LDA predicts that Te substituting for S in CuS2 (copper sulfide) (No. 205) (6.25% Te doping) has a density of states within about 0.4 eV of the Fermi energy of 0.480 states/eV per atom.
r²SCAN+rVV10 gives the (10-10) surface of WAs (P63mc) (7.9 Å film) (remark: doubtful) a density of states within about 0.4 eV of the Fermi energy of 0.774 states/eV per atom.
LDA predicts that Zr substituting for Ti (site 1 of 2) in TiWN (titanium tungsten nitride) (No. 8) (11.1% Zr doping) has a density of states within about 0.4 eV of the Fermi energy of 0.403 states/eV per atom.
PBEsol predicts that TiTaAlC (titanium tantalum aluminum carbide) (No. 186) has a density of states within about 0.4 eV of the Fermi energy of 0.350 states/eV per atom.